Calculated properties

- m-HfO2, interstitial tantalum (Ta_i), overall spin moment 0 μB when the defect charge is +3, 1 μB when it is +2: r2SCAN meta-GGA (remark: the spin is unsure; a lower electronic state was found; such energies were too low in their lab check) vertical emission energy if radiative (electron capture at charge +3) 1.10 eV, vertical photoionization energy (electron release from charge +2) 2.88 eV